Simulation summary

Q: What does GGA-PBEsol give for ordered PbCl0.4Br1.6 (No. 85) (remark: doubtful)?
A: The mh* (harmonic average over directions) is 1.252 mₑ.